Simulation summary

hexagonal calcium cadmium silicide (Ca4CdSi7) [P-6m2, No. 187]
functional: DFT (r2SCAN)
modulus of rigidity (G): 28 GPa
modulus of elasticity: 74 GPa

monoclinic sodium praseodymium tin selenide (NaPrSnSe3) [C2, No. 5]
functional: r2SCAN+rVV10
modulus of rigidity (G): 25 GPa
modulus of elasticity: 63 GPa

trigonal AlCdMgBiTe2 [P3m1, No. 156]
functional: r2SCAN+rVV10
modulus of rigidity (G): 17 GPa
modulus of elasticity: 44 GPa

orthorhombic SnGe3B12 [Ima2, No. 46]
functional: DFT (r2SCAN)
modulus of rigidity (G): 120 GPa
modulus of elasticity: 283 GPa

AlGe [Pbca]
functional: DFT (r2SCAN)
modulus of rigidity (G): 50 GPa
modulus of elasticity: 121 GPa

orthorhombic tantalum tungsten silicide (TaW2Si6) [C222, No. 21]
functional: DFT (r2SCAN)
modulus of rigidity (G): 169 GPa
modulus of elasticity: 404 GPa

tetragonal Cr3Li8Si6F6 [I4/mmm, No. 139]
functional: DFT (r2SCAN)
modulus of rigidity (G): 69 GPa
modulus of elasticity: 167 GPa

V5ReSi2 [P-4m2]
functional: DFT (r2SCAN)
modulus of rigidity (G): 140 GPa
modulus of elasticity: 351 GPa

Ca2YTe3 [P-3m1]
functional: DFT (r2SCAN)
modulus of rigidity (G): 25 GPa
modulus of elasticity: 65 GPa

tetragonal Ti6Os5Zn intermetallic [P4/mmm, No. 123]
functional: DFT (PBEsol)
modulus of rigidity (G): 126 GPa
modulus of elasticity: 321 GPa

trigonal SbBO6Te [P31c, No. 159]
functional: r2SCAN+rVV10
modulus of rigidity (G): 48 GPa
modulus of elasticity: 117 GPa

orthorhombic tungsten molybdenum aluminum boride (WMoAlB2) [Cmcm, No. 63]
functional: DFT (r2SCAN)
modulus of rigidity (G): 149 GPa
modulus of elasticity: 377 GPa

orthorhombic PdIBr [P212121, No. 19]
functional: DFT (r2SCAN)
modulus of rigidity (G): 7 GPa
modulus of elasticity: 16 GPa

tetragonal Mg2AuIn intermetallic [P4/mmm, No. 123]
functional: DFT (r2SCAN)
modulus of rigidity (G): 17 GPa
modulus of elasticity: 46 GPa

rhombohedral zinc nickel oxide (ZnNi4O5) [R-3m, No. 166]
functional: r2SCAN+U
modulus of rigidity (G): 97.9 GPa
modulus of elasticity: 254 GPa

Lu3Cu6ScIn2O12 [C2/m]
functional: r2SCAN+U
modulus of rigidity (G): 39 GPa
modulus of elasticity: 107 GPa

hexagonal Ru2Ir intermetallic [P63/mmc, No. 194]
functional: DFT (PBEsol)
modulus of rigidity (G): 213 GPa
modulus of elasticity: 535 GPa

tetragonal Al2MgSiN4 [I-42m, No. 121]
functional: DFT (r2SCAN)
modulus of rigidity (G): 120 GPa
modulus of elasticity: 301 GPa

rhombohedral InBeAsTe [R3m, No. 160]
functional: r2SCAN+rVV10
modulus of rigidity (G): 31 GPa
modulus of elasticity: 80 GPa

monoclinic beryllium aluminum sulfide (BeAl4S7) [C2/m, No. 12]
functional: DFT (r2SCAN)
modulus of rigidity (G): 46 GPa
modulus of elasticity: 117 GPa

cubic barium magnesium tantalum oxide (Ba2MgTaO6) [Fm-3m, No. 225]
functional: r2SCAN+rVV10
modulus of rigidity (G): 70 GPa
modulus of elasticity: 179 GPa

Sb2TeS2 [R3m]
functional: r2SCAN+rVV10
modulus of rigidity (G): 21 GPa
modulus of elasticity: 52 GPa

Hg3HfTe2Br6 [P-3m1]
functional: r2SCAN+rVV10
modulus of rigidity (G): 8 GPa
modulus of elasticity: 22 GPa

YTa2O6 [Pmc21]
functional: DFT (r2SCAN)
modulus of rigidity (G): 63 GPa
modulus of elasticity: 169 GPa